Simulation summary

orthorhombic MgCd2Se3 (Imm2, No. 44) by r²SCAN+rVV10 => rms displacement at 298 K (Se, a) 0.127 Å, rms displacement at 298 K (Se, b) 0.125 Å, rms displacement at 298 K (Se, c) 0.133 Å
rhombohedral Y(HCO2)3 (R3m, No. 160) by r²SCAN => rms displacement at 298 K (Y, c) 0.072 Å, rms displacement at 298 K (Y, perpendicular to c) 0.074 Å, rms displacement at 298 K (H, c) 0.114 Å, rms displacement at 298 K (H, perpendicular to c) 0.226 Å, rms displacement at 298 K (C, c) 0.084 Å, rms displacement at 298 K (C, perpendicular to c) 0.107 Å
rhombohedral ZnMn2GeO6 (R3, No. 146) by r²SCAN+U => rms displacement at 298 K (Zn, c) 0.097 Å, rms displacement at 298 K (Zn, perpendicular to c) 0.075 Å, rms displacement at 298 K (Mn, c) 0.067 Å, rms displacement at 298 K (Mn, perpendicular to c) 0.064 Å, rms displacement at 298 K (Ge, c) 0.064 Å, rms displacement at 298 K (Ge, perpendicular to c) 0.058 Å
berlinite (AlPO4) (P3121, No. 152) by r²SCAN => rms displacement at 298 K (Al, c) 0.081 Å, rms displacement at 298 K (Al, perpendicular to c) 0.083 Å, rms displacement at 298 K (P, c) 0.080 Å, rms displacement at 298 K (P, perpendicular to c) 0.082 Å, rms displacement at 298 K (O, c) 0.111 Å, rms displacement at 298 K (O, perpendicular to c) 0.113 Å
trigonal SrVTeO6 (P312, No. 149) by r²SCAN => rms displacement at 298 K (Sr, c) 0.078 Å, rms displacement at 298 K (Sr, perpendicular to c) 0.098 Å, rms displacement at 298 K (V, c) 0.087 Å, rms displacement at 298 K (V, perpendicular to c) 0.072 Å, rms displacement at 298 K (Te, c) 0.084 Å, rms displacement at 298 K (Te, perpendicular to c) 0.064 Å
orthorhombic CdSeO4 (Pmn21, No. 31) by r²SCAN => rms displacement at 298 K (Cd, a) 0.100 Å, rms displacement at 298 K (Cd, b) 0.122 Å, rms displacement at 298 K (Cd, c) 0.113 Å, rms displacement at 298 K (Se, a) 0.093 Å, rms displacement at 298 K (Se, b) 0.091 Å, rms displacement at 298 K (Se, c) 0.095 Å
monoclinic K2Zn2Si8O19 (C2, No. 5) by r²SCAN => rms displacement at 298 K (K, a) 0.141 Å, rms displacement at 298 K (K, b) 0.132 Å, rms displacement at 298 K (K, c) 0.120 Å, rms displacement at 298 K (Zn, a) 0.089 Å, rms displacement at 298 K (Zn, b) 0.090 Å, rms displacement at 298 K (Zn, c) 0.085 Å
rhombohedral CaGa2Sb2O7 (R32, No. 155) by r²SCAN => rms displacement at 298 K (Ca, c) 0.098 Å, rms displacement at 298 K (Ca, perpendicular to c) 0.097 Å, rms displacement at 298 K (Ga, c) 0.106 Å, rms displacement at 298 K (Ga, perpendicular to c) 0.089 Å, rms displacement at 298 K (Sb, c) 0.095 Å, rms displacement at 298 K (Sb, perpendicular to c) 0.096 Å
orthorhombic GeO (Pmn21, No. 31) by r²SCAN+rVV10 => rms displacement at 298 K (Ge, a) 0.086 Å, rms displacement at 298 K (Ge, b) 0.110 Å, rms displacement at 298 K (Ge, c) 0.101 Å, rms displacement at 298 K (O, a) 0.083 Å, rms displacement at 298 K (O, b) 0.141 Å, rms displacement at 298 K (O, c) 0.089 Å
monoclinic Ag2HgGeS4 (Pc, No. 7) by r²SCAN => rms displacement at 298 K (Ge, a) 0.106 Å, rms displacement at 298 K (Ge, b) 0.108 Å, rms displacement at 298 K (Ge, c) 0.109 Å, rms displacement at 298 K (S, a) 0.129 Å, rms displacement at 298 K (S, b) 0.141 Å, rms displacement at 298 K (S, c) 0.133 Å
wurtz-stannite AgCd2GaSe4 (Pmn21, No. 31) by r²SCAN+rVV10 => rms displacement at 298 K (Ga, a) 0.120 Å, rms displacement at 298 K (Ga, b) 0.116 Å, rms displacement at 298 K (Ga, c) 0.116 Å, rms displacement at 298 K (Se, a) 0.128 Å, rms displacement at 298 K (Se, b) 0.133 Å, rms displacement at 298 K (Se, c) 0.126 Å
Ga2GeO4 (Ama2) by r²SCAN => rms displacement at 298 K (O, a) 0.121 Å, rms displacement at 298 K (O, b) 0.115 Å, rms displacement at 298 K (O, c) 0.091 Å
PtVO4 (I41md) by r²SCAN => rms displacement at 298 K (Pt, c) 0.042 Å, rms displacement at 298 K (Pt, perpendicular to c) 0.045 Å, rms displacement at 298 K (V, c) 0.052 Å, rms displacement at 298 K (V, perpendicular to c) 0.062 Å, rms displacement at 298 K (O, c) 0.058 Å, rms displacement at 298 K (O, perpendicular to c) 0.071 Å
triclinic CuNi2TeO6 (P1, No. 1) by r²SCAN+U => rms displacement at 298 K (Te, a) 0.053 Å, rms displacement at 298 K (Te, b) 0.054 Å, rms displacement at 298 K (Te, c) 0.054 Å, rms displacement at 298 K (O, a) 0.072 Å, rms displacement at 298 K (O, b) 0.071 Å, rms displacement at 298 K (O, c) 0.074 Å
monoclinic Zn2MnSe3 (Cc, No. 9) by r²SCAN => rms displacement at 298 K (Zn, a) 0.118 Å, rms displacement at 298 K (Zn, b) 0.117 Å, rms displacement at 298 K (Zn, c) 0.117 Å, rms displacement at 298 K (Mn, a) 0.117 Å, rms displacement at 298 K (Mn, b) 0.116 Å, rms displacement at 298 K (Mn, c) 0.121 Å
monoclinic MnP2O8 (C2/c, No. 15) by r²SCAN+U => rms displacement at 298 K (O, a) 0.090 Å, rms displacement at 298 K (O, b) 0.097 Å, rms displacement at 298 K (O, c) 0.094 Å
monoclinic NiP2O7 (P21, No. 4) by r²SCAN+U => rms displacement at 298 K (O, a) 0.089 Å, rms displacement at 298 K (O, b) 0.083 Å, rms displacement at 298 K (O, c) 0.094 Å
monoclinic Cu2CdGeSeS3 (Cm, No. 8) by r²SCAN => rms displacement at 298 K (Cu, a) 0.126 Å, rms displacement at 298 K (Cu, b) 0.132 Å, rms displacement at 298 K (Cu, c) 0.128 Å, rms displacement at 298 K (Cd, a) 0.118 Å, rms displacement at 298 K (Cd, b) 0.118 Å, rms displacement at 298 K (Cd, c) 0.128 Å
Cu2ZnSiSeS3 (Cm) by r²SCAN => rms displacement at 298 K (Si, a) 0.081 Å, rms displacement at 298 K (Si, b) 0.082 Å, rms displacement at 298 K (Si, c) 0.081 Å, rms displacement at 298 K (Se, a) 0.084 Å, rms displacement at 298 K (Se, b) 0.095 Å, rms displacement at 298 K (Se, c) 0.091 Å
monoclinic Na2ZnGe2S6 (Cc, No. 9) by r²SCAN => rms displacement at 298 K (Na, a) 0.178 Å, rms displacement at 298 K (Na, b) 0.184 Å, rms displacement at 298 K (Na, c) 0.232 Å, rms displacement at 298 K (Zn, a) 0.141 Å, rms displacement at 298 K (Zn, b) 0.122 Å, rms displacement at 298 K (Zn, c) 0.126 Å
orthorhombic K2TlBr3 (Immm, No. 71) by r²SCAN+rVV10 => rms displacement at 298 K (Br, a) 0.176 Å, rms displacement at 298 K (Br, b) 0.177 Å, rms displacement at 298 K (Br, c) 0.175 Å
orthorhombic MgHgS2 (Pmc21, No. 26) by r²SCAN => rms displacement at 298 K (S, a) 0.121 Å, rms displacement at 298 K (S, b) 0.119 Å, rms displacement at 298 K (S, c) 0.120 Å
tetragonal MgGa2SnAs4 (I-42m, No. 121) by r²SCAN+rVV10 => rms displacement at 298 K (As, c) 0.095 Å, rms displacement at 298 K (As, perpendicular to c) 0.096 Å
trigonal SrCrTeO6 (P312, No. 149) by r²SCAN => rms displacement at 298 K (Sr, c) 0.077 Å, rms displacement at 298 K (Sr, perpendicular to c) 0.096 Å, rms displacement at 298 K (Cr, c) 0.083 Å, rms displacement at 298 K (Cr, perpendicular to c) 0.066 Å, rms displacement at 298 K (Te, c) 0.078 Å, rms displacement at 298 K (Te, perpendicular to c) 0.063 Å
Cu2InAlSe2S2 (C2) by r²SCAN => rms displacement at 298 K (S, a) 0.095 Å, rms displacement at 298 K (S, b) 0.098 Å, rms displacement at 298 K (S, c) 0.095 Å
orthorhombic Cs2Pt3Se4 (Fmmm, No. 69) by r²SCAN+rVV10 => rms displacement at 298 K (Cs, a) 0.156 Å, rms displacement at 298 K (Cs, b) 0.150 Å, rms displacement at 298 K (Cs, c) 0.154 Å, rms displacement at 298 K (Pt, a) 0.120 Å, rms displacement at 298 K (Pt, b) 0.106 Å, rms displacement at 298 K (Pt, c) 0.138 Å
rhombohedral Mg3Al2Se6 (R3, No. 146) by r²SCAN+rVV10 => rms displacement at 298 K (Mg, c) 0.129 Å, rms displacement at 298 K (Mg, perpendicular to c) 0.123 Å, rms displacement at 298 K (Al, c) 0.106 Å, rms displacement at 298 K (Al, perpendicular to c) 0.112 Å, rms displacement at 298 K (Se, c) 0.113 Å, rms displacement at 298 K (Se, perpendicular to c) 0.118 Å
monoclinic Mg2TeSe (Cm, No. 8) by r²SCAN+rVV10 => rms displacement at 298 K (Se, a) 0.119 Å, rms displacement at 298 K (Se, b) 0.120 Å, rms displacement at 298 K (Se, c) 0.125 Å
monoclinic ZnInGaSe2S2 (C2, No. 5) by r²SCAN => rms displacement at 298 K (S, a) 0.098 Å, rms displacement at 298 K (S, b) 0.105 Å, rms displacement at 298 K (S, c) 0.105 Å
monoclinic CuPtWO6 (Pc, No. 7) by r²SCAN => rms displacement at 298 K (W, a) 0.056 Å, rms displacement at 298 K (W, b) 0.056 Å, rms displacement at 298 K (W, c) 0.050 Å, rms displacement at 298 K (O, a) 0.081 Å, rms displacement at 298 K (O, b) 0.081 Å, rms displacement at 298 K (O, c) 0.070 Å
triclinic Ag2CdZn3Ga2S8 (P1, No. 1) by r²SCAN => rms displacement at 298 K (Zn, a) 0.110 Å, rms displacement at 298 K (Zn, b) 0.112 Å, rms displacement at 298 K (Zn, c) 0.111 Å, rms displacement at 298 K (Ga, a) 0.096 Å, rms displacement at 298 K (Ga, b) 0.096 Å, rms displacement at 298 K (Ga, c) 0.099 Å
trigonal BaNbVO6 (P3, No. 143) by r²SCAN => rms displacement at 298 K (O, c) 0.110 Å, rms displacement at 298 K (O, perpendicular to c) 0.105 Å